Y/Nb-codoped ZrO2 in the antipolar Pbca phase, 6.25 cation% Y and 6.25 cation% Nb, -2% biaxial strain relative to the polar phase's (001) plane, lowest-energy orientation for this phase, one Zr28Y2Nb2O64 SQS cell / PBEsol (remark: not checked against measurements) / energy relative to the polar Pca21 film: -37.4 meV per formula unit
tetragonal (P42/nmc) Hf0.5Zr0.5O2 with Y on 6.25% of the cation sites and compensating vacancies on 1.56% of the O sites, clamped to the polar phase's (111) plane at -1% biaxial strain, in its own lowest orientation, one quasi-random Hf15Zr15Y2O63 cell / r²SCAN+rVV10 (remark: this method missed its lab check) / energy relative to the polar Pca21 film: 15.1 meV per formula unit
antipolar orthorhombic Pbca HfO2 with an aluminum cation fraction of 6.25% and a compensating oxygen-vacancy concentration of 1.56% of O sites, -2% biaxial strain relative to the polar phase's (001) plane, lowest-energy orientation for this phase, one Hf30Al2O63 SQS cell / r²SCAN+rVV10 (remark: not checked against measurements) / energy relative to the polar Pca21 film: -24.9 meV per formula unit
Mg-doped monoclinic HfO2 (P21/c) with Mg on 3.12% of cation sites and charge-compensating vacancies on 1.56% of O sites, -2% biaxial strain relative to the polar phase's (001) plane, lowest-energy orientation for this phase, one Hf31MgO63 SQS cell / r²SCAN+rVV10 (remark: not checked against measurements) / energy relative to the polar Pca21 film: -34.1 meV per formula unit
Hf0.5Zr0.5O2 with the monoclinic P21/c structure and 6.25% cationic substitution by Ce, +3% biaxial strain relative to the polar phase's (111) plane, lowest-energy orientation for this phase, one Hf15Zr15Ce2O64 SQS cell / PBEsol (remark: not checked against measurements) / energy relative to the polar Pca21 film: -48.0 meV per formula unit
polar orthorhombic (Pca21) Hf0.5Zr0.5O2 with Ca on 3.12% of the cation sites and compensating vacancies on 1.56% of the O sites, clamped to the polar phase's (111) plane at -2% biaxial strain, in its own lowest orientation, one quasi-random Zr16Hf15CaO63 cell / HSE06 on r²SCAN+rVV10 geometries (remark: not checked against measurements) / energy relative to the polar Pca21 film: 0.0 meV per formula unit
HfO2, o-phase, Pbca, antipolar, pinned to the (111) surface mesh of the polar phase at +3% biaxial strain, own lowest-energy film orientation / LDA (remark: not checked against measurements) / energy relative to the polar Pca21 film: -3.5 meV per formula unit
Sr-doped monoclinic HfO2 (P21/c) with Sr on 3.12% of cation sites and charge-compensating vacancies on 1.56% of O sites, -1% biaxial strain relative to the polar phase's (001) plane, lowest-energy orientation for this phase, one Hf31SrO63 SQS cell / PBEsol (remark: not checked against measurements) / energy relative to the polar Pca21 film: -37.4 meV per formula unit
antipolar orthorhombic (Pbca) ZrO2, clamped to the polar phase's (001) plane at +3% biaxial strain, in its own lowest orientation / LDA (remark: not checked against measurements) / energy relative to the polar Pca21 film: -26.8 meV per formula unit
tetragonal P42/nmc HfO2 with Ce substituting 6.25% of the cations, 0% biaxial strain relative to the polar phase's (111) plane, lowest-energy orientation for this phase, one Hf30Ce2O64 SQS cell / PBEsol (remark: the same calculation in r2SCAN+rVV10 missed its lab check) / energy relative to the polar Pca21 film: 60.9 meV per formula unit
calcium-doped ZrO2 in the polar Pca2_1 phase, Ca on 3.12% of cation sites with compensating V_O on 1.56% of O sites, -3% biaxial strain relative to the polar phase's (111) plane, lowest-energy orientation for this phase, one Zr31CaO63 SQS cell / HSE06 on r²SCAN+rVV10 geometries (remark: not checked against measurements) / energy relative to the polar Pca21 film: -0.5 meV per formula unit
tetragonal P42/nmc ZrO2 with Ge substituting 6.25% of the cations, -2% biaxial strain relative to the polar phase's (111) plane, lowest-energy orientation for this phase, one Zr30Ge2O64 SQS cell / r2SCAN (remark: the same calculation in r2SCAN+rVV10 missed its lab check) / energy relative to the polar Pca21 film: -40.7 meV per formula unit